{"compound": "rhombohedral Ba₁₆FeGe₁₅Si₁₆", "space_group": "R3", "method": "r2SCANh", "remark": "the magnetic order is undecided", "magnetization M [μ_B/atom]": 0.08}
{"compound": "monoclinic Cd₄SiSe₆", "space_group": "Cc", "method": "DFT-HSE06", "computed energy band gap [eV]": 1.78, "experiment": "band gap = 1.74 eV (single crystal, direct, photocurrent quantum yield spectra)"}
{"compound": "tetragonal Pd₇Au₅", "space_group": "P4/mmm", "system": "no spin", "method": "DFT-r2SCAN", "cell volume per atom [A^3/atom]": 16.0}
{"compound": "L11 NiCu", "system": "(01-12) slab", "method": "DFT-r2SCAN", "non-dissociative NH₃ adsorption energy with the r2SCAN functional [eV]": -0.83}